DFT results

Task: estimate the r2SCAN+rVV10 result for a gain peak (mostly the antisymmetric C-H stretch of CH3 bonded to N; the highest in wavenumber of 3 such) in the infrared difference spectrum (after less before, reacting groups only, field normal to the surface, 20 cm-1 line width) of the step N-H* + Hf(NMe2)4 → N-Hf(NMe2)3* + HNMe2 on AlN(10-10) with all Al on-top sites singly occupied by NH2 and all N on-top sites by H (computational cell 0.9 nm² in area) (remark: not checked against measurements; noisy force constants; the product may have lower forms).
Answer: IR intensity gain per cell, expressed as a single line of equal peak height 2.4 km/mol

Task: estimate the PBEsol result for the band of the bend of SiH bonded to three Si (2 modes per cell) at the reacting site before the step Si-H* + B2H6 → Si-B2H5* + H2 on H–Si(100)(2×1) with one Si–H bond per dimer atom (computational cell 1.2 nm² in area) (remark: not checked against measurements).
Answer: infrared band strength per cell for out-of-plane polarisation 0.1 km/mol

Q: What does RPBE + harmonic transition-state theory on rescaled r2SCAN geometries and vibrations give for Cl diffusing interstitially in Al3Nb in No. 139 (fast-diffusion direction, which lies in the (001) plane, HCl/H2 atmosphere at 1 bar per gas, dilute-limit model excluding compound formation) (remark: not checked against measurements)?
A: The base-10 logarithm of the permeability in atoms per meter per second at 100 °C is -74.1, the base-10 logarithm of the permeability in atoms per meter per second at 400 °C is -33.3 and the base-10 logarithm of the permeability in atoms per meter per second at 800 °C is -14.3.

Task: estimate the HSE06 result for an added Cl atom (bonded to 1 Si at 2.08 Å; 0.5 Å into the amorphous SiO2 from the Si0.75Ge0.25/SiO2 interface at the channel's lower face) at a Si dangling bond (backed by two Ge and one Si) with added Cl (charge 0; 0.1 Å into the Si0.75Ge0.25 from the Si0.75Ge0.25/SiO2 interface at the channel's lower face) in a stack of HfO2/SiO2 on strained Si0.75Ge0.25(001) with the in-plane lattice constant of Si (remark: one small model of the interface; the alloy is an ordered stand-in).
Answer: Cl IAO charge (ground state) -0.26 e